[r²SCAN with HSE06 band edges] ordered Mg0.25Zn0.75Se in P-43m, molybdenum atom occupying a zinc lattice site (Mo_Zn), chemically ordered alloy, growth conditions giving the lowest formation energy, Δμ(Mo) = 0 eV, Δμ(Zn) = -0.58 eV with respect to elemental Mo and Zn (remark: not checked against measurements): formation energy with Fermi level at valence band top (charge +2) = 0.04 eV, formation energy with Fermi level at valence band top (charge +1) = 1.05 eV, formation energy with Fermi level at valence band top (charge 0) = 3.28 eV, formation energy with Fermi level at valence band top (charge -1) = 5.26 eV, formation energy with Fermi level at valence band top (charge -2) = 8.38 eV, formation energy with Fermi level in mid gap = 2.37 eV
[RPBE] individual lead atom on otherwise adsorbate-free NiSi(010) (Pnma indexing, smallest lattice constant b) (remark: the same calculation in r2SCAN+rVV10 missed its lab check on barriers; the thin slab distorts; the surface is metastable, as it has a lower form): hopping diffusion barrier in the easiest direction = 0.444 eV
[HSE06 on r²SCAN+rVV10 geometries] 180° domain wall of (010) orientation in Zr0.929Ti0.071O2 in its polar orthorhombic Pca2_1 structure, tetragonal distortion of opposite sign in the two domains, polar layers at the same height, Pbca locally, 1 random configuration, cell size 168 sites (remark: not checked against measurements): wall energy = 8 mJ/m²
[PBEsol] alpha-W, vacancy-assisted diffusion of substitutional gold on tungsten sites, path: the lowest for long-range travel: migration barrier = 1.84 eV
[r²SCAN+rVV10] amorphous HfSiO4, reaction Si-O + HBr → Si-Br + H-O of one molecule with one Si-O bond, at the bond with the lowest transition state found (remark: barely checked against measurements; a learned potential made the glass; probably about 0.2 eV too low, to judge by coupled cluster on molecules; the search is unsure in glasses with a metal; the molecule may have easier ways to react; counts from a state in which the molecule or bond has already parted; the attacked bond doesn't fully break; a higher saddle may lie on the way; the molecule is no longer intact at the start): activation barrier (from the molecule's lowest state beside the bond) = 0.55 eV
[HSE06] monoclinic ZrO2 in P21/c, Sc on Zr's site next to Ta on Zr's site, charge +1, spin 1/2, about C1 symmetry, nucleus: Sc with 7 O at 2.06 to 2.27 Å, part of the defect, 2.14 Å from the atom with the most spin: net spin on the atom (in its Voronoi cell) = -0.011 electrons, net s spin on the atom (in its PAW sphere) = -0.001 electrons, net p spin on the atom (in its PAW sphere) = -0.002 electrons, net d spin on the atom (in its PAW sphere) = -0.012 electrons
[LDA] polar Pca2₁ phase of Hf0.75Zr0.25O2 with 3.12 cat.% Ca and compensating vacancies on 1.56% of O sites, at zero stress, single quasirandom Hf23Zr8CaO63 supercell without domain walls, tensor axes: 1 long axis, 3 along P (P = 0 in fluorite) (remark: not checked against measurements): piezoelectric constant e33 = -1.44 C/m², piezoelectric constant e31 = -0.97 C/m², piezoelectric constant e32 = -1.43 C/m², piezoelectric constant e15 = -0.12 C/m², piezoelectric constant e24 = 0.69 C/m²
[r²SCAN+rVV10] bare C54-TiSi2(001), O atom (bonded to Si and Ti of the surface) of reacted Co(CO)3(NO) (split into C3CoO3 (on Si and Ti), N (on Si and Ti) and O (on Si and Ti)), coverage 0.64 per nm² (remark: the thin slab distorts; the surface is metastable, as it has a lower form; other products may be lower): bond length O-Si (to the surface) = 1.67 Å, bond length O-Ti (to the surface) = 1.86 Å, height above the adsorbate-free surface's top heavy atom = 1.3 Å
[r2SCAN] amorphous mixed oxide of indium, gallium and zinc in the atomic proportions 5:1:6, O atom (bonded to 1 In and 2 Zn; 3.06 Å from the defect) at an O vacancy with one H 2.7 Å away (charge -1; as H on metal; the missing O was bonded to 1 In, 1 Ga and 1 Zn; the metals nearest to the vacant site are Ga at 1.6 Å, Zn at 1.7 Å, In at 2.3 Å, Zn at 3.2 Å and Zn at 3.7 Å) (remark: not checked against measurements; a learned potential made the glass; it may ionize in a larger cell; metals trap two of the electrons, and in HSE06 such forms are almost never as stable as charge +1; without the cell's charged background, about 0.2 eV higher per unit of positive charge; with the core hole its sign may differ): initial-state O 1s binding-energy shift (relative to its element's mean in the defect-free film) = -0.04 eV, initial-state O 1s binding-energy shift (relative to the same atom without the defect) = -0.10 eV
[HISS + one-dimensional multiphonon theory with HSE06 coupling] 4H-SiC in P63mc, Al on Si's site next to interstitial H, on the quasi-cubic site of Si, net spin 1 μB at charge -1 and 0 μB at charge -2 (remark: one charge is never the lowest (negative U); the pair isn't bound at some charges; such values missed their lab check badly, and real capture can be far faster): direct multiphonon capture cross-section at 300 K (electron capture at charge -1) = 3.4e-18 cm²
[HISS] interstitial carbon near the 4H-SiC(1-100)/SiO2 interface, a-SiO2, 1.2 Å from interface 2, bonding 1 C + 3 Si (charge +2) / 4 Si (charge -2) (remark: one site in one model; includes a wider rearrangement of the stack; the defect moves or rebonds away from this site; not converged with the cell's size; the same calculation in HSE06 missed its lab check): effective correlation energy U (charge 0) = 0.28 eV, effective correlation energy U (charge -1) = 1.75 eV
[r²SCAN ΔSCF on r²SCAN+rVV10 geometries] TiN(100) (clean surface), surface Ti atom (bonded to 5 N, and to N of the adsorbate; level with the adsorbate-free surface's top heavy atom; one of 3 alike) beside the adsorbed product of the step ZrCp(NMe2)3 → Zr(C5H5)(NMe2)2* + NMe2*, at a coverage of 0.86/nm² (remark: its lab check passed, but had no case like this; the program warned about the relaxation's electronic state; its calibration, in a metal, may not carry over; the product may have lower forms): core-level Ti 2p3/2 binding energy (from the Fermi level, calibrated to one measured line) = 454.84 eV
[RPBE on rescaled r²SCAN geometries] Al3Sc in Pm-3m, free-standing 3.07 nm thick (111) film, 13 atomic layers, with 3.5 O atoms/nm² adsorbed in an ordered layer on the top face: density of states at the Fermi level (per atom of the conductor) = 0.339 states/(eV atom)
[binary-encounter-Bethe (BEB) theory on G0W0 levels//ωB97X-D3(BJ)] gaseous SeCl3, name: selenium trichloride (remark: this method missed its lab check): peak total electron-impact ionization cross section = 14.6 Å²
[RPBE//rev-vdW-DF2] the reaction MoO2I2* → MoO2I* + I* on Mo(321) precovered with 5.4 Si per nm², 1.11 nm² cell (remark: it may split as it lands): activation barrier from the adsorbed reactant = 0.31 eV
[r²SCAN+rVV10//rev-vdW-DF2] the reaction 1/4 [CuCl]4(g) + 1/4 B2H6(g) → Cu(s) + 1/2 BHCl2(g) + 1/2 H2(g) (remark: this method missed its lab check, putting depositions too far uphill): electronic reaction energy = -0.58 eV, reaction free energy with each gas at 1 bar (200 °C) = -0.89 eV, reaction free energy with each gas at 1 bar (300 °C) = -0.94 eV, reaction free energy with each gas at 1 bar (400 °C) = -0.99 eV
[B3LYP-D4/C-PCM] second transition state for Ti–O bond cleavage by aqueous F⁻ in the TiO2 cluster model Ti(OH)3-OTi(OH)3, 2 further explicit waters, etchant at 1 mol/L, a path on which the metal first binds the new group; at this point: Ti-O breaks: Ti-O distance (bond to the leaving group) = 2.873 Å, magnitude of the imaginary frequency = 109 cm-1
[r2SCAN] Pd at the Ir/TiN coincidence phase boundary with (111) planes facing each other and Ti-terminated TiN, solute at its lowest-energy site, one per 1.02 nm², with TiN strained 0.8% and 0.8% to fit a 16:13 surface-cell match at 13.9° rotation (remark: an idealized interface, with no sites tried inside the TiN): shortest Pd-Ti distance from the solute = 2.39 Å, shortest Pd-Ir distance from the solute = 2.70 Å, Bader charge of the Pd solute = -0.27 e, Hirshfeld magnetic moment of the Pd solute = 0.00 μB, Voronoi volume of the Pd solute = 14.9 Å³
[HSE06 on r²SCAN geometries] amorphous mixed oxide of indium, gallium and zinc in the atomic proportions 2:1:1, O atom (bonded to 2 In and 1 Zn; 3.92 Å from the defect) at an O vacancy with one H 2.9 Å away (charge -1; as H on metal; the missing O was bonded to 2 In, 1 Ga and 1 Zn; the metals nearest to the vacant site are Ga at 1.6 Å, In at 1.9 Å, Zn at 2.3 Å, In at 2.3 Å and Zn at 3.0 Å) (remark: such values missed their lab check; a learned potential made the glass; it may ionize in a larger cell; metals trap two of the electrons, and in HSE06 such forms are almost never as stable as charge +1): quadrupole coupling C_Q of ¹⁷O = 5.52 MHz
[RPBE on r²SCAN geometries] HfC in Fm-3m, In in solid solution, element-rich limits at μ_i = μ_i(pure element) or where a vacancy formation energy reaches zero, other compounds neglected (remark: the same calculation in r2SCAN missed its lab check; this route is in doubt): equilibrium activation energy of diffusion by Hf vacancies, from its most stable site (Hf-rich) = 10.54 eV, equilibrium activation energy of diffusion by Hf vacancies, from its most stable site (C-rich) = 9.42 eV
[RPBE//rev-vdW-DF2] the reaction CH3F* → CH3* + F* on Rh(100) (remark: a lower path, on which other bonds change too, may exist; the reactant is unbound in this method, so this means little): activation barrier from the adsorbed reactant = 1.61 eV
[r²SCAN molecular dynamics] Si2N2O, Si primary knock-on atom (PKA), sinoite structure (c < b < a), 3 N and 1 O neighbours, 200-atom cell, 0 K, knock-on about 3° from [100], 59° from a bonded-neighbour direction, line of flight 1.5 Å from the N atom 0.9 Å ahead, one 51.4 eV recoil event: potential energy over the perfect crystal's (at 36.26 fs) = 31.73 eV, potential energy over the perfect crystal's (at 55.27 fs) = 36.07 eV, potential energy over the perfect crystal's (at 83.15 fs) = 39.05 eV, potential energy over the perfect crystal's (at 123.01 fs) = 34.59 eV, potential energy over the perfect crystal's (at 184.8 fs) = 31.11 eV, potential energy over the perfect crystal's (at 276.53 fs) = 27.94 eV
[r2SCAN] GaSb in F-43m, iron on the gallium sublattice at the Ga-core 90° Shockley partial dislocation, Burgers vector 1/6⟨112⟩, line along ⟨110⟩, glide plane (111), core structure: glide set, with the double-period reconstruction, one defect per 17.3 Å of line (remark: this method missed its lab check in Si; includes the potential of a charged line, which depends on the cell): binding energy to the dislocation (positive if they attract, Fermi level 0.07 eV above the valence band) = 0.16 eV, binding energy to the dislocation (positive if they attract, Fermi level 0.37 eV above the valence band) = 0.09 eV
[PBEsol] pristine m-HfO2(-111) surface, band of the rock of CH3 bonded to Si (mixed with the antisymmetric Si-C stretch of CH3 bonded to Si; the 3rd highest in wavenumber of 3 such; 3 modes per cell) at the reacting site after the step SiMe3Cl → SiMe3* + Cl*, cell covering 1.3 square nanometres (remark: such values missed their lab check in r2SCAN+rVV10; the product may have lower forms): harmonic wavenumber (intensity-weighted mean) = 661 cm-1
[PBEsol] monoclinic (P21/c) ZrO2 with Al on 12.5% of the cation sites and compensating vacancies on 3.12% of the O sites, clamped to the polar phase's (001) plane at +2% biaxial strain, in its own lowest orientation, one quasi-random Zr28Al4O62 cell (remark: not checked against measurements): mean static permittivity (at fixed strain) = 20.6, static permittivity normal to the film (at fixed strain, with its long axis in the film's plane and its twofold axis in the film's plane) = 22.4, mean optical permittivity = 5.04, lowest principal static permittivity (at fixed strain) = 17.6, middle principal static permittivity (at fixed strain) = 20.4, highest principal static permittivity (at fixed strain) = 23.6
[r²SCAN on HSE06 geometries] hexagonal GaN, vacancy–manganese defect pair (V_N–Mn_Ga), charge 0, spin 5/2, about Cs symmetry, nucleus: Ga with 4 N at 1.94 to 1.97 Å, 5.13 Å from the atom with the most spin: quadrupole coupling eQVzz/h of ⁶⁹Ga = 6.78 MHz, net spin on the atom (in its Voronoi cell) = 0.005 electrons
[optB88-vdW//rev-vdW-DF2] reaction NiCp(NO)* → Ni(Cp)* + NO* on Si-terminated NiSi2(111) precovered with 5.2 I per nm², 1.15 nm² of surface per periodic cell (remark: the same calculation in rev-vdW-DF2 missed its lab check on clean surfaces' barriers; it binds differently on the clean surface): energy of the transition state less that on the clean surface, both relative to the gas = 0.82 eV
[r²SCAN+rVV10] a shorted capacitor of polar (Pca21) Hf0.5Zr0.5O2 (001) between Mo(110) electrodes, 8 cation planes thick, ordered alloy, bcc Mo strained to fit the film, abrupt single-domain model, polarization counted from cubic fluorite, with Sc in place of all the outermost cations and 1/2 O removed for each outermost cation at its top interface (remark: not checked against measurements; such voltages were far off in lab checks, mostly with the wrong sign): built-in voltage (top electron barrier minus bottom, at zero displacement field) = 0.22 V
[r2SCAN] Mg-doped Σ5 (001) twist grain boundary of fcc Ir, substitutional at Ir site, 1.35 solute atoms/nm²: shortest Mg-Ir distance = 2.78 Å, Bader charge of the Mg solute = 1.65 e, expansion normal to the boundary, relative to the clean one = 0.01 Å
[harmonic transition-state theory on RPBE//rev-vdW-DF2] reaction Ru(EtCp)2* → Ru(cyclo[C(CHCH3)CHCHCHCH])(EtCp)* + H* on Al-terminated RuAl(100) precovered with 1.9 CH3CH(CH2)CH3 per nm², 1.61 nm² of surface per periodic cell (remark: any barrier to entering the layer is left out; may be too fast, as any rise to the separated fragments isn't counted): log10 of the reaction probability per collision from the gas (300 °C, if the layer doesn't block it) = -20.6
[r2SCAN] amorphous In-Ga oxide (In:Ga = 1:5), O atom (bonded to 1 In and 2 Ga; 2.45 Å from the defect) at an O vacancy (charge +2; the missing O was bonded to 1 In and 2 Ga; nearest metals Ga at 2.1 Å, Ga at 2.3 Å, In at 2.4 Å, Ga at 3.1 Å and Ga at 3.2 Å) (remark: such values missed their lab check; a learned potential made the glass; includes a lasting rearrangement of the glass): quadrupole coupling C_Q of ¹⁷O = 6.21 MHz, field-gradient asymmetry η = 0.09
[r²SCAN+rVV10] amorphous SiO2 with a surface OH density of 4.1 nm⁻², band of the symmetric Si-Cl stretch of Cl bonded to Si (mixed with the skeletal bend at Si bonded to two Cl, O and Si; Si-Si stretch of Si bonded to three Cl and Si; the lower in wavenumber of 2 such; one mode per cell) at the reacting site after the step O-H* + Si2Cl6 → O-Si(SiCl3)Cl2* + HCl (SiCl3 = trichlorosilyl), cell covering 1.5 square nanometres (remark: one small patch, and a learned potential made the glass; the product may have lower forms; less sure, as it couples to atoms that were held): share of the named motion in the band = 46 %